DFT results

When Cs2LuAgI6 in Fm-3m is calculated with PBEsol, the lattice constant a is 11.80 Å, the density is 5.293 g/cm³, the mean distance to the nearest neighbour is 3.189 Å, the shortest distance from Lu to its first shell of neighbours is 2.940 Å and the longest distance from Lu to its first shell of neighbours is 2.940 Å.
When MgLa2TiO6 in R-3 is calculated with PBEsol, the lattice constant a is 5.568 Å, the lattice constant c is 13.36 Å, the density is 6.195 g/cm³ and the mean distance to the nearest neighbour is 2.045 Å.
When Y2CrNiO6 in P21/c is calculated with PBE+U, the lattice constant a is 7.645 Å, the lattice constant b is 5.267 Å, the lattice constant c is 5.577 Å and the β of the conventional cell is 90.60 °.
We ran PBE+D3(BJ) on TaSn2S3Se3 in P3m1 (at 1.5 GPa) and found that its lattice constant a is 3.605 Å, its lattice constant c is 17.33 Å, its density is 6.398 g/cm³, its mean distance to the nearest neighbour is 2.593 Å, its shortest distance from Ta to its first shell of neighbours is 2.618 Å and its longest distance from Ta to its first shell of neighbours is 2.621 Å.